compound & symmetry & system & method & remark & equilibrium activation energy for diffusion by the C vacancy mechanism, relative to its most stable site (Mo-rich limit) [eV] & C-rich equilibrium activation enthalpy of diffusion via V_C, with its most stable site as the zero of energy [eV] \\
\hline
MoC & P-6m2 & Zn dissolved, element-rich limits at μ$_{i}$ = μ$_{i}$(pure element) or where a vacancy formation energy reaches zero, other compounds neglected & r2SCAN & this method missed its lab check & 4.65 & 5.93 \\